harmonic transition-state theory on rev-vdW-DF2 predicts that the surface reaction CH2CHCCH2(ads) + O(ads) → CH2CHCCH(ads) + OH(ads) on Mo(110) (remark: this method missed its lab check on barriers; a lower path, on which other bonds change too, may exist) has a log10 of the forward rate constant in s⁻¹ (200 °C, per site at unit coverages) of -1.9, a log10 of the forward rate constant in s⁻¹ (300 °C, per site at unit coverages) of 0.8, a log10 of the forward rate constant in s⁻¹ (400 °C, per site at unit coverages) of 2.7 and a log10 of the backward rate constant in s⁻¹ (300 °C, per site at unit coverages) of 4.1. harmonic transition-state theory on rev-vdW-DF2 predicts that cyclo[CH(SiI3)CHCHCHCH]* → cyclo[CH(SiI2)CHCHCHCH]* + I* on Si-terminated IrSi(011) (b < a < c) (remark: this method missed its lab check on barriers) has a log10 of the forward rate constant in s⁻¹ (200 °C) of 7.0, a log10 of the forward rate constant in s⁻¹ (300 °C) of 8.1, a log10 of the forward rate constant in s⁻¹ (400 °C) of 8.9, a log10 of the backward rate constant in s⁻¹ (300 °C, per site at unit coverages) of -11.1 and a log10 of the reaction probability per collision from the gas (300 °C) of 0.0. harmonic transition-state theory on RPBE//rev-vdW-DF2 gives the reaction Ru(EtCp)(dmpd)* → Ru(CH3C(CH)CHC(CH2)CH3)(EtCp)* + H* on Ru(0001) precovered with 1.3 dmpd per nm² (1.59 nm² cell, dmpd: 2,4-dimethylpentadienyl) (remark: may be too fast, as any rise to the separated fragments isn't counted; the reactant is unbound in this method, so this means little) a log10 of the forward rate constant in s⁻¹ (200 °C) of -4.4, a log10 of the forward rate constant in s⁻¹ (300 °C) of -1.4 and a log10 of the forward rate constant in s⁻¹ (400 °C) of 0.6. harmonic transition-state theory on RPBE//rev-vdW-DF2 gives the reaction Ti(N(CH3)2)Cl* → Ti(N(CH3)2)* + Cl* on N/Ti-terminated TiN(100) a log10 of the forward rate constant in s⁻¹ (200 °C) of -4.1, a log10 of the forward rate constant in s⁻¹ (300 °C) of -1.1, a log10 of the forward rate constant in s⁻¹ (400 °C) of 1.0 and a log10 of the backward rate constant in s⁻¹ (300 °C, per site at unit coverages) of 11.2. harmonic transition-state theory on r2SCAN+rVV10//rev-vdW-DF2 gives the reaction Ir(acac)* → Ir* + acac* on Ir(111) (acac: acetylacetonate) (remark: the same calculation in rev-vdW-DF2 missed its lab check on barriers) a log10 of the forward rate constant in s⁻¹ (200 °C) of -0.1, a log10 of the forward rate constant in s⁻¹ (300 °C) of 2.3, a log10 of the forward rate constant in s⁻¹ (400 °C) of 4.0 and a log10 of the backward rate constant in s⁻¹ (300 °C, per site at unit coverages) of 7.6. harmonic transition-state theory on r2SCAN+rVV10//rev-vdW-DF2 gives the reaction CH2N* → HCN* + H* on Al/Sc-terminated Al3Sc(111) (remark: the same calculation in rev-vdW-DF2 missed its lab check on barriers) a log10 of the forward rate constant in s⁻¹ (200 °C) of 3.5, a log10 of the forward rate constant in s⁻¹ (300 °C) of 5.1, a log10 of the forward rate constant in s⁻¹ (400 °C) of 6.2 and a log10 of the backward rate constant in s⁻¹ (300 °C, per site at unit coverages) of 5.2. harmonic transition-state theory on RPBE//rev-vdW-DF2 gives the reaction CH3CHCHC* → CH2CHCHC* + H* on Si-terminated TiSi(210) (axes b < c < a) a log10 of the forward rate constant in s⁻¹ (200 °C) of 0.8, a log10 of the forward rate constant in s⁻¹ (300 °C) of 2.8, a log10 of the forward rate constant in s⁻¹ (400 °C) of 4.3 and a log10 of the backward rate constant in s⁻¹ (300 °C, per site at unit coverages) of 8.5. harmonic transition-state theory on r2SCAN+rVV10//rev-vdW-DF2 gives the reaction SiH2I* → SiHI* + H* on Si-terminated PtSi(011) (axes b < a < c) (remark: the same calculation in rev-vdW-DF2 missed its lab check on barriers) a log10 of the forward rate constant in s⁻¹ (200 °C) of 6.1, a log10 of the forward rate constant in s⁻¹ (300 °C) of 7.2, a log10 of the forward rate constant in s⁻¹ (400 °C) of 8.0 and a log10 of the backward rate constant in s⁻¹ (300 °C, per site at unit coverages) of 4.6. harmonic transition-state theory on optB88-vdW//rev-vdW-DF2 predicts that the reaction AlF* + H* → Al* + HF* on Rh(111) (remark: the same calculation in rev-vdW-DF2 missed its lab check on barriers; only an estimate, as no saddle converged) has a log10 of the forward rate constant in s⁻¹ (200 °C, per site at unit coverages) of -11.3, a log10 of the forward rate constant in s⁻¹ (300 °C, per site at unit coverages) of -6.9, a log10 of the forward rate constant in s⁻¹ (400 °C, per site at unit coverages) of -3.7 and a log10 of the backward rate constant in s⁻¹ (300 °C, per site at unit coverages) of 12.6. harmonic transition-state theory on optB88-vdW//rev-vdW-DF2 gives the reaction CH2C* → CH2* + C* on Ru/Si-terminated CsCl-type RuSi(110) (remark: the same calculation in rev-vdW-DF2 missed its lab check on barriers) a log10 of the forward rate constant in s⁻¹ (200 °C) of -10.0, a log10 of the forward rate constant in s⁻¹ (300 °C) of -6.0, a log10 of the forward rate constant in s⁻¹ (400 °C) of -3.1 and a log10 of the backward rate constant in s⁻¹ (300 °C, per site at unit coverages) of 4.7. harmonic transition-state theory on optB88-vdW//rev-vdW-DF2 predicts that Co(CO)2(NO)* → Co(CO)(NO)* + CO* on Co(0001) (remark: the same calculation in rev-vdW-DF2 missed its lab check on barriers) has a log10 of the forward rate constant in s⁻¹ (200 °C) of 8.2, a log10 of the forward rate constant in s⁻¹ (300 °C) of 8.7 and a log10 of the forward rate constant in s⁻¹ (400 °C) of 9.1. harmonic transition-state theory on optB88-vdW//rev-vdW-DF2 gives the reaction AlFI* → AlI* + F* on Al/Rh-terminated RhAl(110) (remark: the same calculation in rev-vdW-DF2 missed its lab check on barriers; a pose with a barely broken bond is lower) a log10 of the forward rate constant in s⁻¹ (200 °C) of 3.3, a log10 of the forward rate constant in s⁻¹ (300 °C) of 4.9 and a log10 of the forward rate constant in s⁻¹ (400 °C) of 6.0.